First-principles data

Formula & Symmetry & Method & Calculated band gap [eV] \\
\hline
Al$_2$BaO$_6$Zr & R32, #155 & PBE0@PBE & 5.7 \\